DFT results

RPBE//rev-vdW-DF2 gives the reaction of cyclopentadienylzirconium trichloride (ZrCpCl3*) with AlH2* to ZrCpCl2* + AlH2Cl* on Al-terminated D0_23 ZrAl3(110) (remark: this method puts whole depositions too far uphill) a reaction energy at infinite separation of the adsorbed species of -0.85 eV. r²SCAN+rVV10 predicts that the etch step (*N)2(*NH)SiF + HCl(g) → (*N)(*NH)SiClF + *NH (HCl breaking the Si-N back bond (to *N)) on β-phase Si3N4(0001) with mixed surface termination, 6.0 NH2 plus 6.0 NH per nm² (1.50 nm² cell) (remark: not checked against measurements) has a ΔE from the separated reactants to the product of 1.22 eV and a ΔE_rxn (separated reactants → product, most favourable site found) of 0.50 eV. PBE0-D3(BJ) on r²SCAN+rVV10 geometries predicts that the reaction Si-H + HBr → Si-Br + H2 of one molecule with one Si-H bond in SiN:H (Si-rich, amorphous, H content 13 at.%, model Si52N56H16) (at one 1.48 Å bond picked as typical, with the attacked Si bonded to 1 H, 2 N and 1 Si, and the leaving H to 1 Si) (remark: the same calculation in r2SCAN+rVV10 missed its lab check on reaction energies; the glass is a bond-switching model) has a reaction energy (relative to the gas-phase molecule and pristine glass, by-product in the gas phase, negative if exothermic) of -0.29 eV. r²SCAN+rVV10 gives the reaction SiH2Cl2 → SiH2Cl* + Cl* (dissociative adsorption) on unpassivated Pd(111) surface (1.05 nm² cell) (remark: not checked against measurements; other bonds change too; r2SCAN+rVV10's magnetism here may be an artefact) a ΔE_rxn from the separated reactants to the product of -2.32 eV.